## wurtzite GaN [P6_3mc], Os substitutional on Ga, charge +2, spin 1/2, about Cs symmetry, nucleus: Ga with 4 N at 1.91 to 2.06 Å, 3.17 Å from the atom with the most spin, mean of 2 alike
r2SCAN on HSE06 geometries results
remark: the isotropic part lacks core polarization; in a test radical the isotropic part was over 25% off the all-electron value
gallium-69 contact hyperfine constant: 58.4 MHz
Ga-69 dipolar hyperfine constant A_dip (A∥ = A_iso + 2A_dip): 6.95 MHz